Computed values

Formula; Space group; Case; Method; Remark; Vertical optical emission energy, conduction band to defect, charge 0 before capture [eV]; Vertical optical ionization energy, electron to the conduction band, initial charge state -1 [eV]; Vertical emission energy for radiative capture of a hole by the defect in charge state -1 [eV]; Vertical optical ionization energy, hole to the valence band, initial charge state 0 [eV]
4H-SiC; P63mc; Ir on Si's site, on the hexagonal site of Si, net spin 1 μB at charge 0 and 2 μB at charge -1; DD-r²SCAN; such values missed their lab check; 0.75; 1.34; 2.16; 2.76